First-principles data

Within r2SCAN meta-GGA, HfZrTa2Si2 [I4mm] is found to have an enthalpy of formation of -0.73 eV atom⁻¹.
Within HSE06 hybrid DFT, Ca2InNi2 [Immm] is found to have an average volume per atom of 21.2 Å3/atom.
ordered TiPtSn0.5Si0.5 [P-4m2] was studied in mTASK, where its orientationally averaged effective hole mass (harmonic average) equals 0.628 m_e.
Within DFT (PBEsol), TlCu3SeS [C2/m] is found to have an arithmetic mean of the Voigt and Reuss shear moduli of 16.69 GPa, a Young's modulus E in the Hill approximation of 44.70 GPa, an ω_max(Γ) of the simulation cell of 325.6 cm-1, a Poisson's ratio (Hill) of 0.339, a vL (polycrystal) of 2.974 km/s and a S-wave velocity of the polycrystalline material of 1.468 km/s.
Within DFT-LDA, Zr3NbV4Ge4 [I4mm] (remark: doubtful: it includes the strain energy of another functional's geometry) is found to have an enthalpy of formation of -0.66 eV atom⁻¹.
NbMo2Ru [Ama2] was studied in HSE06 hybrid DFT, where its DOS near EF (about ±0.2 eV) equals 0.725 states/eV per atom.
Ag2HgGeSe2Te2 [Fmm2] (uniaxial [100] strain of +3%) was studied in DFT (PBEsol), where its average volume per atom equals 28.7 Å3/atom.
Within HSE06 hybrid DFT, W2Co [Cmmm] (remark: without LO-TO splitting) is found to have a highest-frequency Γ mode without LO–TO splitting of 265 cm-1.